Computed values

A Zn atom (bonded to 4 O; 3.88 Å from the defect) at an O vacancy holding two H (charge +2; as one H on metal and a hydroxyl; the missing O was bonded to 2 In, 1 Ga and 1 Zn; nearest metals Ga at 1.7 Å, Zn at 2.2 Å, In at 2.3 Å, In at 2.3 Å and In at 3.7 Å) in amorphous InGaZnO<sub>4</sub> quenched at 270 K/ps was studied in r2SCAN meta-GGA (remark: not checked against measurements; a learned potential made the glass; without the cell's charged background, about 0.2 eV higher per unit of positive charge; with the core hole its sign may differ), where its Zn 1s BE shift (initial state only) vs. mean Zn BE of the defect-free film equals 0.10 eV and its initial-state ΔBE(Zn 1s) vs. the same atom without the defect equals 0.32 eV.
Within r2SCAN meta-GGA, a Zn atom (bonded to 4 O; 3.92 Å from the defect) at an O vacancy holding two H (charge +2; as one H on metal and a hydroxyl; the missing O was bonded to 2 In and 2 Zn; nearest metals In at 2.2 Å, In at 2.6 Å, Zn at 2.7 Å, Zn at 3.0 Å and In at 3.8 Å) in amorphous mixed oxide of indium, gallium and zinc in the atomic proportions 2:1:2 (remark: not checked against measurements; a learned potential made the glass; the structure isn't a minimum in HSE06; without the cell's charged background, about 0.2 eV higher per unit of positive charge; with the core hole its sign may differ) is found to have a Zn 1s BE shift (initial state only) vs. mean Zn BE of the defect-free film of -0.63 eV and an initial-state ΔBE(Zn 1s) vs. the same atom without the defect of -0.17 eV.
A Zn atom (bonded to 4 O; 2.30 Å from the defect) at an O vacancy holding one H (charge -1; as H on metal; the missing O was bonded to 1 In, 1 Ga and 2 Zn; nearest metals Zn at 1.9 Å, Ga at 1.9 Å, In at 2.2 Å, Zn at 2.3 Å and Zn at 3.4 Å) in amorphous mixed oxide of indium, gallium and zinc in the atomic proportions 5:1:6 was studied in r2SCAN meta-GGA (remark: not checked against measurements; a learned potential made the glass; it may ionize in a larger cell; metals trap two of the electrons, and in HSE06 such forms are almost never as stable as charge +1; without the cell's charged background, about 0.2 eV higher per unit of positive charge; with the core hole its sign may differ), where its Zn 1s BE shift (initial state only) vs. mean Zn BE of the defect-free film equals 0.69 eV and its initial-state ΔBE(Zn 1s) vs. the same atom without the defect equals 0.36 eV.
A Zn atom (bonded to 4 O; 2.10 Å from the defect) at an O vacancy (charge 0; the missing O was bonded to 2 Ga and 1 Zn; nearest metals Ga at 1.4 Å, Ga at 1.4 Å, Zn at 2.1 Å, In at 3.1 Å and Zn at 3.2 Å) in amorphous mixed oxide of indium, gallium and zinc in the atomic proportions 1:1:2 was studied in r2SCAN meta-GGA (remark: not checked against measurements; a learned potential made the glass; with the core hole its sign may differ), where its Zn 1s BE shift (initial state only) vs. mean Zn BE of the defect-free film equals 0.30 eV and its initial-state ΔBE(Zn 1s) vs. the same atom without the defect equals 0.40 eV.
Within r2SCAN meta-GGA, a Zn atom (bonded to 4 O; 3.95 Å from the defect) at an O vacancy holding one H (charge +1; as H on metal; the missing O was bonded to 1 In, 1 Ga and 1 Zn; nearest metals In at 1.8 Å, Zn at 2.5 Å, Ga at 2.6 Å, In at 3.2 Å and Zn at 3.4 Å) in amorphous mixed oxide of indium, gallium and zinc in the atomic proportions 1:1:4 (remark: not checked against measurements; a learned potential made the glass; without the cell's charged background, about 0.2 eV higher per unit of positive charge; with the core hole its sign may differ) is found to have a Zn 1s BE shift (initial state only) vs. mean Zn BE of the defect-free film of -0.38 eV and an initial-state ΔBE(Zn 1s) vs. the same atom without the defect of -0.05 eV.
Within r2SCAN meta-GGA, a Zn atom (bonded to 4 O; 3.99 Å from the defect) at interstitial H (charge -1; as H on metal; nearest metals In at 1.8 Å, In at 2.5 Å, In at 2.9 Å, In at 3.2 Å and Zn at 3.3 Å) in amorphous mixed oxide of indium, gallium and zinc in the atomic proportions 2:1:3 (remark: not checked against measurements; a learned potential made the glass; usually not the lowest form at this charge; without the cell's charged background, about 0.2 eV higher per unit of positive charge; with the core hole its sign may differ) is found to have a Zn 1s BE shift (initial state only) vs. mean Zn BE of the defect-free film of 0.30 eV and an initial-state ΔBE(Zn 1s) vs. the same atom without the defect of 0.16 eV.
Within r2SCAN meta-GGA, a Zn atom (bonded to 4 O; 3.67 Å from the defect) at an O vacancy holding one H (charge +1; as H on metal; the missing O was bonded to 4 Zn; nearest metals Zn at 1.7 Å, Zn at 2.1 Å, Zn at 2.8 Å, Zn at 3.2 Å and Zn at 3.6 Å) in amorphous Ga-Zn mixed oxide with a molar Ga-to-Zn ratio of 1:5 (remark: not checked against measurements; a learned potential made the glass; includes a lasting rearrangement of the glass; without the cell's charged background, about 0.2 eV higher per unit of positive charge; with the core hole its sign may differ) is found to have a Zn 1s BE shift (initial state only) vs. mean Zn BE of the defect-free film of -0.15 eV and an initial-state ΔBE(Zn 1s) vs. the same atom without the defect of -0.04 eV.
A Zn atom (bonded to 3 O; to 4 O without the defect; 2.80 Å from the defect) at an O vacancy holding one H (charge +1; as H on metal; the missing O was bonded to 4 Zn; nearest metals Zn at 1.9 Å, Zn at 2.0 Å, Zn at 2.0 Å, Zn at 2.8 Å and Zn at 3.1 Å) in amorphous In-Zn mixed oxide with a molar In-to-Zn ratio of 1:5 was studied in r2SCAN meta-GGA (remark: not checked against measurements; a learned potential made the glass; without the cell's charged background, about 0.2 eV higher per unit of positive charge; with the core hole its sign may differ), where its Zn 1s BE shift (initial state only) vs. mean Zn BE of the defect-free film equals 0.77 eV and its initial-state ΔBE(Zn 1s) vs. the same atom without the defect equals 0.63 eV.
Within r2SCAN meta-GGA, a Zn atom (bonded to 3 O and 1 H; to 4 O without the defect; 1.72 Å from the defect) at interstitial H (charge -1; as H on metal; nearest metals Zn at 1.7 Å, Zn at 1.7 Å, Zn at 2.8 Å, Ga at 2.8 Å and Zn at 3.1 Å) in amorphous Ga-Zn oxide (Ga:Zn = 1:2) (remark: not checked against measurements; a learned potential made the glass; usually not the lowest form at this charge; without the cell's charged background, about 0.2 eV higher per unit of positive charge; with the core hole its sign may differ) is found to have a Zn 1s BE shift (initial state only) vs. mean Zn BE of the defect-free film of 0.10 eV and an initial-state ΔBE(Zn 1s) vs. the same atom without the defect of -0.13 eV.
A Zn atom (bonded to 3 O and 1 H; to 4 O without the defect; 2.07 Å from the defect) at an O vacancy holding one H (charge +1; as H on metal; the missing O was bonded to 2 In and 1 Zn; nearest metals In at 2.0 Å, Zn at 2.1 Å, In at 2.1 Å, Ga at 3.5 Å and In at 3.5 Å) in amorphous mixed oxide of indium, gallium and zinc in the atomic proportions 4:2:3 was studied in r2SCAN meta-GGA (remark: not checked against measurements; a learned potential made the glass; without the cell's charged background, about 0.2 eV higher per unit of positive charge; with the core hole its sign may differ), where its Zn 1s BE shift (initial state only) vs. mean Zn BE of the defect-free film equals 0.61 eV and its initial-state ΔBE(Zn 1s) vs. the same atom without the defect equals 1.01 eV.
A Zn atom (bonded to 4 O; 3.95 Å from the defect) at an O vacancy holding two H (charge 0; as two H on metals; the missing O was bonded to 1 In and 3 Zn; nearest metals Zn at 2.1 Å, Zn at 2.1 Å, Zn at 2.3 Å, In at 2.3 Å and Zn at 3.2 Å) in amorphous In-Zn mixed oxide with a molar In-to-Zn ratio of 1:3 was studied in r2SCAN meta-GGA (remark: not checked against measurements; a learned potential made the glass; with the core hole its sign may differ), where its Zn 1s BE shift (initial state only) vs. mean Zn BE of the defect-free film equals 0.01 eV and its initial-state ΔBE(Zn 1s) vs. the same atom without the defect equals 0.18 eV.
Within r2SCAN meta-GGA, a Zn atom (bonded to 4 O; 3.55 Å from the defect) at an O vacancy holding one H (charge +1; as H on metal; the missing O was bonded to 2 In and 2 Zn; nearest metals Zn at 2.0 Å, Zn at 2.1 Å, In at 2.1 Å, In at 2.4 Å and Zn at 3.4 Å) in amorphous In-Zn oxide (In:Zn = 1:2) (remark: not checked against measurements; a learned potential made the glass; without the cell's charged background, about 0.2 eV higher per unit of positive charge; with the core hole its sign may differ) is found to have a Zn 1s BE shift (initial state only) vs. mean Zn BE of the defect-free film of 0.05 eV and an initial-state ΔBE(Zn 1s) vs. the same atom without the defect of -0.01 eV.
Within r2SCAN meta-GGA, a Zn atom (bonded to 5 O; 3.19 Å from the defect) at an O vacancy (charge 0; the missing O was bonded to 3 Ga; nearest metals Ga at 1.4 Å, Ga at 1.6 Å, Ga at 2.3 Å, Zn at 3.2 Å and Ga at 3.3 Å) in amorphous Ga-Zn mixed oxide with a molar Ga-to-Zn ratio of 2:1 (remark: not checked against measurements; a learned potential made the glass; with the core hole its sign may differ) is found to have a Zn 1s BE shift (initial state only) vs. mean Zn BE of the defect-free film of 0.04 eV and an initial-state ΔBE(Zn 1s) vs. the same atom without the defect of 0.21 eV.
A Zn atom (bonded to 4 O; 2.28 Å from the defect) at interstitial H (charge -1; as a hydroxyl; nearest metals Zn at 2.3 Å, Ga at 2.4 Å, Ga at 2.4 Å, In at 2.8 Å and In at 3.2 Å) in amorphous mixed oxide of indium, gallium and zinc in the atomic proportions 1:3:2 was studied in r2SCAN meta-GGA (remark: not checked against measurements; a learned potential made the glass; metals trap two of the electrons, and in HSE06 such forms are almost never as stable as charge +1; includes a lasting rearrangement of the glass; without the cell's charged background, about 0.2 eV higher per unit of positive charge; with the core hole its sign may differ), where its Zn 1s BE shift (initial state only) vs. mean Zn BE of the defect-free film equals 0.18 eV and its initial-state ΔBE(Zn 1s) vs. the same atom without the defect equals 0.43 eV.
A Zn atom (bonded to 4 O; 3.90 Å from the defect) at interstitial H (charge -1; as a hydroxyl; nearest metals Zn at 2.7 Å, In at 2.7 Å, In at 2.8 Å, Zn at 2.8 Å and In at 3.0 Å) in amorphous In-Zn mixed oxide with a molar In-to-Zn ratio of 1:1 was studied in r2SCAN meta-GGA (remark: not checked against measurements; a learned potential made the glass; it may ionize in a larger cell; metals trap two of the electrons, and in HSE06 such forms are almost never as stable as charge +1; includes a lasting rearrangement of the glass; without the cell's charged background, about 0.2 eV higher per unit of positive charge; with the core hole its sign may differ), where its Zn 1s BE shift (initial state only) vs. mean Zn BE of the defect-free film equals 0.13 eV and its initial-state ΔBE(Zn 1s) vs. the same atom without the defect equals 0.14 eV.
Within r2SCAN meta-GGA, a Zn atom (bonded to 3 O; to 4 O without the defect; 1.91 Å from the defect) at an O vacancy (charge 0; the missing O was bonded to 1 In, 2 Ga and 1 Zn; nearest metals Ga at 1.6 Å, In at 1.6 Å, Zn at 1.9 Å, Ga at 3.2 Å and Ga at 3.2 Å) in amorphous In-Ga-Zn oxide (In:Ga:Zn = 1:2:1) (remark: not checked against measurements; a learned potential made the glass; includes a lasting rearrangement of the glass; with the core hole its sign may differ) is found to have a Zn 1s BE shift (initial state only) vs. mean Zn BE of the defect-free film of 0.32 eV and an initial-state ΔBE(Zn 1s) vs. the same atom without the defect of 0.74 eV.
A Zn atom (bonded to 4 O; 3.26 Å from the defect) at interstitial H (charge -1; as H on metal; nearest metals Ga at 1.7 Å, Ga at 1.7 Å, Ga at 2.8 Å, Ga at 3.1 Å and Zn at 3.3 Å) in amorphous In-Ga-Zn oxide (In:Ga:Zn = 2:1:1) was studied in r2SCAN meta-GGA (remark: not checked against measurements; a learned potential made the glass; usually not the lowest form at this charge; without the cell's charged background, about 0.2 eV higher per unit of positive charge; with the core hole its sign may differ), where its Zn 1s BE shift (initial state only) vs. mean Zn BE of the defect-free film equals 0.14 eV and its initial-state ΔBE(Zn 1s) vs. the same atom without the defect equals 0.06 eV.
Within r2SCAN meta-GGA, a Zn atom (bonded to 4 O; 2.93 Å from the defect) at interstitial H (charge -1; as a hydroxyl; nearest metals In at 2.5 Å, In at 2.8 Å, In at 2.8 Å, Ga at 2.8 Å and Zn at 2.9 Å) in amorphous mixed oxide of indium, gallium and zinc in the atomic proportions 10:1:1 (remark: not checked against measurements; a learned potential made the glass; it may ionize in a larger cell; metals trap two of the electrons, and in HSE06 such forms are almost never as stable as charge +1; includes a lasting rearrangement of the glass; without the cell's charged background, about 0.2 eV higher per unit of positive charge; with the core hole its sign may differ) is found to have a Zn 1s BE shift (initial state only) vs. mean Zn BE of the defect-free film of 0.06 eV and an initial-state ΔBE(Zn 1s) vs. the same atom without the defect of 0.06 eV.
Within r2SCAN meta-GGA, a Zn atom (bonded to 4 O; 3.65 Å from the defect) at an O vacancy holding one H (charge +1; as H on metal; the missing O was bonded to 1 In and 2 Zn; nearest metals Zn at 1.9 Å, In at 2.1 Å, Zn at 2.4 Å, Zn at 3.0 Å and Zn at 3.0 Å) in amorphous mixed oxide of indium, gallium and zinc in the atomic proportions 1:3:6 (remark: not checked against measurements; a learned potential made the glass; without the cell's charged background, about 0.2 eV higher per unit of positive charge; with the core hole its sign may differ) is found to have a Zn 1s BE shift (initial state only) vs. mean Zn BE of the defect-free film of 0.22 eV and an initial-state ΔBE(Zn 1s) vs. the same atom without the defect of 0.10 eV.
Within r2SCAN meta-GGA, a Zn atom (neighbours O at 1.97, 2.00, 2.02 and 2.04 Å; nearest metal Ga at 3.03 Å) in amorphous mixed oxide of indium, gallium and zinc in the atomic proportions 2:2:1 (defect-free, melt-quenched sample 5) (remark: not checked against measurements; a learned potential made the glass) is found to have a Zn 1s BE shift (initial state only) vs. mean Zn BE of the defect-free film of 0.12 eV.
Within r2SCAN meta-GGA, a Zn atom (bonded to 4 O; 2.42 Å from the defect) at an O vacancy holding one H (charge -1; as H on metal; the missing O was bonded to 1 Ga and 3 Zn; nearest metals Ga at 1.5 Å, Zn at 1.7 Å, Zn at 1.8 Å, Zn at 2.0 Å and Ga at 3.3 Å) in amorphous Ga-Zn mixed oxide with a molar Ga-to-Zn ratio of 1:1 (remark: not checked against measurements; a learned potential made the glass; metals trap two of the electrons, and in HSE06 such forms are almost never as stable as charge +1; without the cell's charged background, about 0.2 eV higher per unit of positive charge; with the core hole its sign may differ) is found to have a Zn 1s BE shift (initial state only) vs. mean Zn BE of the defect-free film of 0.23 eV and an initial-state ΔBE(Zn 1s) vs. the same atom without the defect of -0.08 eV.
Within r2SCAN meta-GGA, a Zn atom (bonded to 4 O; 3.20 Å from the defect) at interstitial H (charge -1; as a hydroxyl; nearest metals Ga at 2.5 Å, In at 2.8 Å, Zn at 2.8 Å, Zn at 3.2 Å and Ga at 3.3 Å) in amorphous mixed oxide of indium, gallium and zinc in the atomic proportions 3:1:2 (remark: not checked against measurements; a learned potential made the glass; it may ionize in a larger cell; metals trap two of the electrons, and in HSE06 such forms are almost never as stable as charge +1; without the cell's charged background, about 0.2 eV higher per unit of positive charge; with the core hole its sign may differ) is found to have a Zn 1s BE shift (initial state only) vs. mean Zn BE of the defect-free film of -0.31 eV and an initial-state ΔBE(Zn 1s) vs. the same atom without the defect of 0.02 eV.